Computed values

With r²SCAN shifted to the HSE06 gap, we obtain for NaInP2S7 in C2 a long-wavelength refractive index of 2.18, a high-frequency dielectric constant of 4.76, a n at 589 nm of 2.29, a long-wavelength Δn of 0.096, a birefringence Δn at 589 nm of 0.132 and a constringence of 14.
With r2SCAN, we obtain for MgTi3Pd12 in P4/mmm an imaginary part of the interband dielectric function at 0.5 eV of 24, an imaginary part of the interband dielectric function at 0.75 eV of 11, an imaginary part of the interband dielectric function at 1 eV of 23, an imaginary part of the interband dielectric function at 1.25 eV of 36, an imaginary part of the interband dielectric function at 1.5 eV of 50 and an imaginary part of the interband dielectric function at 2 eV of 44.
With r2SCAN, we obtain for Sr2YPtO6 in Fm-3m an imaginary part of the interband dielectric function at 0.5 eV of 1.5, an imaginary part of the interband dielectric function at 0.75 eV of 0.31, an imaginary part of the interband dielectric function at 1 eV of 0.13, an imaginary part of the interband dielectric function at 1.25 eV of 0.10, an imaginary part of the interband dielectric function at 1.5 eV of 0.28 and an imaginary part of the interband dielectric function at 2 eV of 1.2.
With r²SCAN+rVV10, we obtain for Ta2CTe2 in R-3m a Ta 5d electron count per atom (filled states) of 3.9, a mean energy of the filled tantalum 5d states measured from the Fermi level of -3.73 eV, a C 2p electron count per atom (filled states) of 3.4, a mean energy of the filled carbon 2p states measured from the Fermi level of -4.92 eV, a Te 5s electron count per atom (filled states) of 1.8 and a mean energy of the filled tellurium 5s states measured from the Fermi level of -11.66 eV.
Calculations on AgIrVO6 in P-31c with HSE06 yield a calculated bandgap of 0.41 eV.
Calculations on Sc4Ni2RhZn in R-3m with r2SCAN yield an elastic constant C11 of 176 GPa, an elastic constant C12 of 83.3 GPa, an elastic constant C13 of 78.3 GPa, an elastic constant C33 of 178 GPa, an elastic constant C44 of 51.9 GPa and an elastic constant C14 of -0.2 GPa.
Calculations on C13H12O2S2 in P21 with r²SCAN+rVV10 yield a mean Bader charge on carbon atoms of 0.08 e, a mean Bader charge on hydrogen atoms of 0.07 e, a mean Bader charge on oxygen atoms of -1.19 e and a mean Bader charge on sulfur atoms of 0.26 e.
Calculations on NiPdPtIn in F-43m with r2SCAN yield a λ at the reflectance dip of 620 nm and a reflectance at the local minimum of the reflection spectrum of 49 %.